Computed values

- Co (P63/mmc, no. 194), suspended (0001)-oriented film, 3.96 nm in thickness,, 20-layer slab at 300 K, current in the [11-20] direction, from site projections within atomic spheres: PBEsol G_layer/G_total (ballistic, layer 1 from the top) 5.6 %, G_layer/G_total (ballistic, layer 2 from the top) 4.3 %, G_layer/G_total (ballistic, layer 3 from the top) 5.5 %, G_layer/G_total (ballistic, layer 4 from the top) 4.7 %, G_layer/G_total (ballistic, layer 5 from the top) 5.0 %, G_layer/G_total (ballistic, layer 6 from the top) 4.8 %
- Ag (Fm-3m, no. 225), suspended (111)-oriented film, 1.19 nm in thickness,, slab of 5 atomic layers, ordered H adlayer (6.9 atoms/nm²) on the top surface, 300 K, transport along [10-1], projected onto atomic spheres: r2SCAN (remark: the adsorbed layer is unstable against desorbing as molecules) ballistic conductance fraction on the H adatoms 1.5 %, G_layer/G_total (ballistic, layer 1 from the top) 17.5 %, G_layer/G_total (ballistic, layer 2 from the top) 19.3 %, G_layer/G_total (ballistic, layer 3 from the top) 20.8 %, G_layer/G_total (ballistic, layer 4 from the top) 20.7 %, G_layer/G_total (ballistic, layer 5 from the top) 20.2 %
- NbAs (I41md, no. 109), suspended (112)-oriented film, 1.13 nm in thickness,, thickness: 10 atomic layers, non-equivalent faces, top termination: Nb, top-side adsorbate: O (ordered, 3.2 atoms/nm²), T = 300 K, J ∥ [1-10], projection: atomic spheres: r2SCAN (remark: magnetic here, unlike the bulk, perhaps spuriously; functionals differ widely on its moments; very sensitive to the Fermi level) ballistic conductance fraction on the O adatoms 1.1 %, ballistic conductance projected onto layer 1 from the top (Nb), normalised to the total 23.3 %, ballistic conductance projected onto layer 2 from the top (As), normalised to the total 2.4 %, ballistic conductance projected onto layer 3 from the top (Nb), normalised to the total 14.7 %, ballistic conductance projected onto layer 4 from the top (As), normalised to the total 1.5 %, ballistic conductance projected onto layer 5 from the top (Nb), normalised to the total 11.0 %
- ZrN (Fm-3m, no. 225), suspended (110)-oriented film, 1.13 nm in thickness,, 7-layer slab at 300 K, current in the [1-10] direction, from site projections within atomic spheres: r2SCAN (remark: magnetic here, unlike the bulk, perhaps spuriously) fraction of the ballistic conductance carried by layer 1 from the top (Zr/N) 18.1 %, fraction of the ballistic conductance carried by layer 2 from the top (Zr/N) 10.5 %, fraction of the ballistic conductance carried by layer 3 from the top (Zr/N) 13.7 %, fraction of the ballistic conductance carried by layer 4 from the top (Zr/N) 15.3 %
- Al3Sc (Pm-3m, no. 221), suspended (110)-oriented film, 1.3 nm in thickness,, conduction along [001] at 300 K, decomposed by atomic-sphere projection, ordered array of 4.2 oxygen adatoms per nm² on the upper face of 9 atomic layers ending in aluminum on both sides: r2SCAN fraction of the ballistic conductance carried by layer 6 from the top (Al/Sc) 17.2 %, ballistic conductance projected onto layer 7 from the top (Al), normalised to the total 4.5 %, fraction of the ballistic conductance carried by layer 8 from the top (Al/Sc) 20.1 %, ballistic conductance projected onto layer 9 from the top (Al), normalised to the total 7.1 %